DFT results

## hydroxyl-terminated alpha-Al2O3(0001) with 5.1 terminal and 5.1 bridging OH groups per square nanometer, O atom (bonded to C, and to Al of the surface) of intact adsorbed acetic acid, coverage = 0.73/nm2
r²SCAN+rVV10 results
remark: a bond of the surface opens
r(O-C): 1.26 Å
d(O–Al_surf): 1.92 Å
vertical distance above the highest heavy atom of the adsorbate-free surface: -0.1 Å

## OH-terminated bixbyite In2O3(111) with a bridging OH density of 3.4 nm⁻², O atom (in C2H3O2; bonded to C, and to In of the surface; one of 2 alike) of the adsorbed product of the step OH* + AcOH → OAc* + H2O, coverage = 0.56/nm2
r²SCAN+rVV10 results
remark: the product may have lower forms
r(O-C): 1.25 Å
d(O–In_surf): 2.20 Å
vertical distance above the highest heavy atom of the adsorbate-free surface: 0.6 Å

## bare Ti(0001), O atom (in CO; bonded to C, and to 3 Ti of the surface) of the adsorbed product of the step CoCp(CO)2 → Co(C5H5)(CO)* + CO*, coverage 0.84 per nm²
r²SCAN+rVV10 results
remark: the product may have lower forms
r(O-C): 1.37 Å
shortest adsorbate–surface O–Ti distance: 2.07 Å
d_max(O–Ti) to the surface: 2.13 Å
vertical distance above the highest heavy atom of the adsorbate-free surface: 1.2 Å

## Cu(111) (clean surface), O atom (bonded to C and Ti, and to Cu of the surface; one of 3 alike) of intact adsorbed Ti(OiPr)4, coverage = 0.67/nm2
r²SCAN+rVV10 results
r(O-C): 1.44 Å
r(O-Ti): 1.84 Å
d(O–Cu_surf): 2.22 Å
vertical distance above the highest heavy atom of the adsorbate-free surface: 2.3 Å